First-principles data

compound	system	functional	⁶⁹Ga quadrupole coupling constant [MHz]	net unpaired spin inside the atomic Voronoi polyhedron [electrons]
hexagonal gallium nitride	fluorine–lithium complex (F_i–Li_Ga), charge -2, spin 1/2, about Cs symmetry, nucleus: Ga with 4 N at 1.95 to 1.97 Å, 2.66 Å from the atom with the most spin	r2SCAN on HSE06 geometries	6.68	-0.001